| crystal | space group | theory | remark | formation energy referenced to the P-4m2 phases of PbSiGe2 and PbSiC2 [meV per atom] |
|---|---|---|---|---|
| Pb2Si2GeC3 | Fmm2, orthorhombic | DFT-PBE | doubtful: it includes the strain energy of another functional's geometry | 148.3 |
| Pb2Si2Ge3C | Fmm2, orthorhombic | optB88-vdW | doubtful: it includes the strain energy of another functional's geometry | 75.49 |